{"compound": "Cd2Ge2Sb3P", "space_group": "C2", "method": "r2SCAN+rVV10", "maximum directional lattice thermal conductivity at 300 K from the Boltzmann transport equation with r2SCAN [W/(m K)]": 4.41}
{"compound": "Li7NbO6", "space_group": "P1", "system": "temperature: 300", "method": "DFT (r2SCAN)", "maximum directional lattice thermal conductivity at 300 K from the Boltzmann transport equation with r2SCAN [W/(m K)]": 3.34, "Tr(κL)/3 of the isotopically pure material at 300 K (BTE, r2SCAN functional) [W/(m K)]": 2.97, "four-phonon scattering rate of heat-carrying phonons normalized to their total rate at 300 K (Boltzmann equation, r2SCAN functional) [%]": 23.8, "thermal-conductivity-weighted median phonon mean free path at 300 K from r2SCAN BTE calculations [nm]": 16.1, "lattice thermal conductivity along the a axis at 300 K from the Boltzmann transport equation with r2SCAN [W/(m K)]": 3.09, "phonon thermal conductivity along b at 300 K from r²SCAN Boltzmann transport calculations [W/(m K)]": 2.94}
{"compound": "LaTeF", "space_group": "P63/mmc", "method": "DFT (r2SCAN)", "maximum directional lattice thermal conductivity at 300 K from the Boltzmann transport equation with r2SCAN [W/(m K)]": 5.29}
{"compound": "Na2Ca2Si5O13", "space_group": "P-1", "method": "DFT (r2SCAN)", "maximum directional lattice thermal conductivity at 300 K from the Boltzmann transport equation with r2SCAN [W/(m K)]": 2.04}
{"compound": "La2MgGeO6", "space_group": "R-3", "method": "DFT (r2SCAN)", "maximum directional lattice thermal conductivity at 300 K from the Boltzmann transport equation with r2SCAN [W/(m K)]": 3.80}
{"compound": "ordered CuIn0.5Al0.5S2", "space_group": "I-4", "method": "r2SCAN+rVV10", "maximum directional lattice thermal conductivity at 300 K from the Boltzmann transport equation with r2SCAN [W/(m K)]": 7.43}
{"compound": "orthorhombic LuGaO3", "system": "temperature: 300", "method": "DFT (r2SCAN)", "maximum directional lattice thermal conductivity at 300 K from the Boltzmann transport equation with r2SCAN [W/(m K)]": 6.75, "Tr(κL)/3 of the isotopically pure material at 300 K (BTE, r2SCAN functional) [W/(m K)]": 6.43, "four-phonon scattering rate of heat-carrying phonons normalized to their total rate at 300 K (Boltzmann equation, r2SCAN functional) [%]": 8.7, "thermal-conductivity-weighted median phonon mean free path at 300 K from r2SCAN BTE calculations [nm]": 45.7, "lattice thermal conductivity along the a axis at 300 K from the Boltzmann transport equation with r2SCAN [W/(m K)]": 6.75, "phonon thermal conductivity along b at 300 K from r²SCAN Boltzmann transport calculations [W/(m K)]": 6.22}
{"compound": "chalcopyrite BeSiAs2", "space_group": "I-42d", "method": "DFT (r2SCAN)", "maximum directional lattice thermal conductivity at 300 K from the Boltzmann transport equation with r2SCAN [W/(m K)]": 124.66}
{"compound": "MgZrO3", "space_group": "R-3", "system": "temperature: 300", "method": "DFT (r2SCAN)", "maximum directional lattice thermal conductivity at 300 K from the Boltzmann transport equation with r2SCAN [W/(m K)]": 9.29, "Tr(κL)/3 of the isotopically pure material at 300 K (BTE, r2SCAN functional) [W/(m K)]": 9.09, "four-phonon scattering rate of heat-carrying phonons normalized to their total rate at 300 K (Boltzmann equation, r2SCAN functional) [%]": 4.2, "thermal-conductivity-weighted median phonon mean free path at 300 K from r2SCAN BTE calculations [nm]": 61.2, "lattice thermal conductivity along the a axis at 300 K from the Boltzmann transport equation with r2SCAN [W/(m K)]": 8.79, "phonon thermal conductivity along b at 300 K from r²SCAN Boltzmann transport calculations [W/(m K)]": 8.79}
{"compound": "forsterite (dimagnesium silicate)", "space_group": "Pnma", "method": "DFT (r2SCAN)", "maximum directional lattice thermal conductivity at 300 K from the Boltzmann transport equation with r2SCAN [W/(m K)]": 13.97, "r2SCAN gain in phonon thermal conductivity at 300 K with all elements monoisotopic [%]": 1.92}
{"compound": "SrAlSiN3", "space_group": "P21", "method": "DFT (r2SCAN)", "maximum directional lattice thermal conductivity at 300 K from the Boltzmann transport equation with r2SCAN [W/(m K)]": 19.33}
{"compound": "dibarium silicide (Ba2Si)", "space_group": "Pnma", "method": "DFT (r2SCAN)", "maximum directional lattice thermal conductivity at 300 K from the Boltzmann transport equation with r2SCAN [W/(m K)]": 1.09}
{"compound": "wurtzstannite CZGeS", "method": "DFT (r2SCAN)", "maximum directional lattice thermal conductivity at 300 K from the Boltzmann transport equation with r2SCAN [W/(m K)]": 9.29}
{"compound": "SrMg3SiN4", "space_group": "I41/a", "method": "DFT (r2SCAN)", "maximum directional lattice thermal conductivity at 300 K from the Boltzmann transport equation with r2SCAN [W/(m K)]": 3.64}
{"compound": "inverse spinel magnesium indate", "space_group": "Imma", "method": "DFT (r2SCAN)", "maximum directional lattice thermal conductivity at 300 K from the Boltzmann transport equation with r2SCAN [W/(m K)]": 21.57}
{"compound": "L-Mg2NF", "method": "DFT (r2SCAN)", "maximum directional lattice thermal conductivity at 300 K from the Boltzmann transport equation with r2SCAN [W/(m K)]": 15.94}
{"compound": "wurtzite magnesium telluride", "system": "temperature: 300", "method": "DFT (r2SCAN)", "maximum directional lattice thermal conductivity at 300 K from the Boltzmann transport equation with r2SCAN [W/(m K)]": 18.45, "Tr(κL)/3 of the isotopically pure material at 300 K (BTE, r2SCAN functional) [W/(m K)]": 17.09, "four-phonon scattering rate of heat-carrying phonons normalized to their total rate at 300 K (Boltzmann equation, r2SCAN functional) [%]": 20.9, "thermal-conductivity-weighted median phonon mean free path at 300 K from r2SCAN BTE calculations [nm]": 112.0, "lattice thermal conductivity along the a axis at 300 K from the Boltzmann transport equation with r2SCAN [W/(m K)]": 15.09, "phonon thermal conductivity along b at 300 K from r²SCAN Boltzmann transport calculations [W/(m K)]": 15.09}
{"compound": "Al2Sn2S5", "space_group": "Pna21", "method": "DFT (r2SCAN)", "maximum directional lattice thermal conductivity at 300 K from the Boltzmann transport equation with r2SCAN [W/(m K)]": 1.70}
{"compound": "Bi2TeS2", "space_group": "Pnma", "system": "temperature: 300", "method": "r2SCAN+rVV10", "maximum directional lattice thermal conductivity at 300 K from the Boltzmann transport equation with r2SCAN [W/(m K)]": 1.95, "Tr(κL)/3 of the isotopically pure material at 300 K (BTE, r2SCAN functional) [W/(m K)]": 1.06, "four-phonon scattering rate of heat-carrying phonons normalized to their total rate at 300 K (Boltzmann equation, r2SCAN functional) [%]": 10.6, "thermal-conductivity-weighted median phonon mean free path at 300 K from r2SCAN BTE calculations [nm]": 15.9}
{"compound": "ZrCoBi", "space_group": "F-43m", "method": "DFT (r2SCAN)", "maximum directional lattice thermal conductivity at 300 K from the Boltzmann transport equation with r2SCAN [W/(m K)]": 17.20}
{"compound": "lithium zinc antimonide (LiZnSb)", "space_group": "P63mc", "method": "r2SCAN+rVV10", "maximum directional lattice thermal conductivity at 300 K from the Boltzmann transport equation with r2SCAN [W/(m K)]": 2.69}
{"compound": "Ba3Sn2", "space_group": "P43212", "method": "DFT (r2SCAN)", "maximum directional lattice thermal conductivity at 300 K from the Boltzmann transport equation with r2SCAN [W/(m K)]": 0.72}
{"compound": "CaNb4O10", "space_group": "P1", "method": "DFT (r2SCAN)", "maximum directional lattice thermal conductivity at 300 K from the Boltzmann transport equation with r2SCAN [W/(m K)]": 3.77}
{"compound": "CuCd2GaSe4", "space_group": "I-42m", "method": "DFT (r2SCAN)", "maximum directional lattice thermal conductivity at 300 K from the Boltzmann transport equation with r2SCAN [W/(m K)]": 3.81}
{"compound": "BiZrO4", "space_group": "P-1", "method": "DFT (r2SCAN)", "maximum directional lattice thermal conductivity at 300 K from the Boltzmann transport equation with r2SCAN [W/(m K)]": 2.51, "r2SCAN gain in phonon thermal conductivity at 300 K with all elements monoisotopic [%]": 0.11}
{"compound": "kesterite Cu2BeSnS4", "system": "temperature: 300", "method": "DFT (r2SCAN)", "maximum directional lattice thermal conductivity at 300 K from the Boltzmann transport equation with r2SCAN [W/(m K)]": 6.99, "Tr(κL)/3 of the isotopically pure material at 300 K (BTE, r2SCAN functional) [W/(m K)]": 7.02, "four-phonon scattering rate of heat-carrying phonons normalized to their total rate at 300 K (Boltzmann equation, r2SCAN functional) [%]": 13.1, "thermal-conductivity-weighted median phonon mean free path at 300 K from r2SCAN BTE calculations [nm]": 137.6, "lattice thermal conductivity along the a axis at 300 K from the Boltzmann transport equation with r2SCAN [W/(m K)]": 6.91, "phonon thermal conductivity along b at 300 K from r²SCAN Boltzmann transport calculations [W/(m K)]": 6.91}
{"compound": "kesterite AgCuZnSnSe4", "method": "r2SCAN+rVV10", "maximum directional lattice thermal conductivity at 300 K from the Boltzmann transport equation with r2SCAN [W/(m K)]": 1.90}
{"compound": "stannite Cu2CdSiTe4", "space_group": "I-42m", "method": "DFT (r2SCAN)", "maximum directional lattice thermal conductivity at 300 K from the Boltzmann transport equation with r2SCAN [W/(m K)]": 5.29, "Tr(κL)/3 of the isotopically pure material at 300 K (BTE, r2SCAN functional) [W/(m K)]": 4.98, "four-phonon scattering rate of heat-carrying phonons normalized to their total rate at 300 K (Boltzmann equation, r2SCAN functional) [%]": 16.9, "thermal-conductivity-weighted median phonon mean free path at 300 K from r2SCAN BTE calculations [nm]": 117.3, "lattice thermal conductivity along the a axis at 300 K from the Boltzmann transport equation with r2SCAN [W/(m K)]": 5.29, "phonon thermal conductivity along b at 300 K from r²SCAN Boltzmann transport calculations [W/(m K)]": 5.29}
{"compound": "chalcopyrite CdSnP2", "space_group": "I-42d", "method": "DFT (r2SCAN)", "maximum directional lattice thermal conductivity at 300 K from the Boltzmann transport equation with r2SCAN [W/(m K)]": 17.47}
{"compound": "BeZnSi2As4", "space_group": "I-4", "method": "DFT (r2SCAN)", "maximum directional lattice thermal conductivity at 300 K from the Boltzmann transport equation with r2SCAN [W/(m K)]": 40.51}
{"compound": "kesterite Ag2ZnSnTe4", "method": "DFT (r2SCAN)", "maximum directional lattice thermal conductivity at 300 K from the Boltzmann transport equation with r2SCAN [W/(m K)]": 1.72}
{"compound": "BeSiP2", "space_group": "I-42d", "method": "DFT (r2SCAN)", "maximum directional lattice thermal conductivity at 300 K from the Boltzmann transport equation with r2SCAN [W/(m K)]": 131.52}